Q: What does rMS-RPBEl give for Al substituting for Cd (next to 3 S and 1 Se) in Cd6S4SeTe [R3] (1 in 12)?
A: The calculated largest energy gap near the Fermi level is 0.904 eV and the calculated energy of the lowest unoccupied state relative to the highest occupied state is 0.000 eV.

Task: estimate the HSE06 result for a neutral missing selenium atom (V_Se) (site 3 of 3) in Cd5PbS3Se3 [Cm] (36-atom cell, from the pure elements).
Answer: E_form 2.64 eV

Task: estimate the BEEF-vdW result for AgCo5Cu2Ni4 [Cm].
Answer: magnetic moment per atom 0.86 μB per atom

Task: estimate the PBEsol result for a neutral iridium antisite on the scandium site (Ir_Sc) (14-fold site) in Ir2Sc3Zn [P4/mmm] (24-atom cell).
Answer: density of states within about 0.4 eV of the Fermi energy 0.471 states/eV per atom

Task: estimate the PET-OMat-S (machine-learned potential) result for P2Sr [P21/c].
Answer: E_f -0.80 eV/atom

Q: What does BLYP give for the (010) face of BiCa2Pd2 [C2/c] (11.3 Å film) (remark: doubtful: it includes the strain energy of another functional's geometry)?
A: The surface energy is 0.43 J/m².

Task: estimate the r2SCAN+SOC result for Sn substituting for Hf in Ca3Hf2TaN6 [C2/m] (1 in 6).
Answer: density of states within about 0.4 eV of the Fermi energy 0.165 states/eV per atom

Task: estimate the PET-MAD-S 1.6 (machine-learned potential) result for C7Hf3NbTa3 [I4mm].
Answer: compression modulus 243 GPa